PBEsol predicts that a single Cu adatom at a B step (with a triangular microfacet), with Ti in every second site of its edge, of Cu(111) (remark: the same calculation in r2SCAN+rVV10 missed its lab check on barriers; the added element's arrangement is assumed) has an upper-terrace diffusion barrier (hopping) of 0.057 eV, an E_a for hopping along the step foot of 0.667 eV, a descent saddle-point energy for the hop mechanism, relative to the upper-edge adsorption site of 0.486 eV, an excess energy of the hop-down transition state over the terrace-hop transition state of 0.229 eV, an interlayer diffusion barrier by the exchange (push-out) mechanism, from the upper step edge of 0.039 eV and an Ehrlich–Schwöbel barrier via atomic exchange (saddle-point energy at the step minus that on the terrace) of -0.218 eV.